DFT results

alpha-CdCrO₄, at 300 K by r²SCAN -> median free path ℓ of the phonons that carry heat 29 nm, median group velocity v_g of the heat carriers 2.3 km s⁻¹, τ_median of heat-conducting phonons 11 ps
Ba₂CaGa₂P₄ (C2/m), at 600 K by r2SCAN+rVV10 -> median free path ℓ of the phonons that carry heat 14 nm, median group velocity v_g of the heat carriers 2.3 km s⁻¹, τ_median of heat-conducting phonons 5.8 ps
Y3RuO6 (R-3), at 300 K by r²SCAN -> median free path ℓ of the phonons that carry heat 71 nm, median group velocity v_g of the heat carriers 3.6 km s⁻¹, τ_median of heat-conducting phonons 16 ps
SrRuSbO₆ (P312), at 600 K by r²SCAN -> median free path ℓ of the phonons that carry heat 14 nm, median group velocity v_g of the heat carriers 2.7 km s⁻¹, τ_median of heat-conducting phonons 5.4 ps
NiHfCl₆ (P3̄1c), at 600 K by r2SCAN+U+rVV10 -> median free path ℓ of the phonons that carry heat 11 nm, median group velocity v_g of the heat carriers 1.9 km s⁻¹, τ_median of heat-conducting phonons 5.1 ps
CrVF₆ (R3̄), at 300 K by r2SCAN+U -> median free path ℓ of the phonons that carry heat 27 nm, median group velocity v_g of the heat carriers 3.7 km s⁻¹, τ_median of heat-conducting phonons 7.1 ps
Ni₂VO₃(PO₄) (Cm), at 600 K by r2SCAN+U -> median free path ℓ of the phonons that carry heat 8.6 nm, median group velocity v_g of the heat carriers 3.5 km s⁻¹, τ_median of heat-conducting phonons 2.2 ps
cubic YOF (F4̄3m), at 300 K by r²SCAN -> median free path ℓ of the phonons that carry heat 22 nm, median group velocity v_g of the heat carriers 3.8 km s⁻¹, τ_median of heat-conducting phonons 5.8 ps
double perovskite Ba₂LuSbO₆, at 600 K by r²SCAN -> median free path ℓ of the phonons that carry heat 5.4 nm, median group velocity v_g of the heat carriers 2.8 km s⁻¹, τ_median of heat-conducting phonons 2.7 ps
BaCe2O4 (Pnma), at 300 K by r2SCAN+U -> median free path ℓ of the phonons that carry heat 15 nm, median group velocity v_g of the heat carriers 2.3 km s⁻¹, τ_median of heat-conducting phonons 6.8 ps
perovskite KNiF₃, at 300 K by r2SCAN+U -> median free path ℓ of the phonons that carry heat 6.4 nm, median group velocity v_g of the heat carriers 2.8 km s⁻¹, τ_median of heat-conducting phonons 2.2 ps
In₂SnTe (I4̄2d), at 600 K by r2SCAN+rVV10 -> median free path ℓ of the phonons that carry heat 43 nm, median group velocity v_g of the heat carriers 1.7 km s⁻¹, τ_median of heat-conducting phonons 25 ps